First-principles data

amorphous InGaZnO4, Zn atom (bonded to 4 O at 1.94 to 2.07 Å), defect-free, quenched sample 6 by LAK on r2SCAN geometries (remark: such values missed their lab check; a learned potential made the glass) -> electric quadrupole interaction constant C_Q(⁶⁷Zn) 40.5 MHz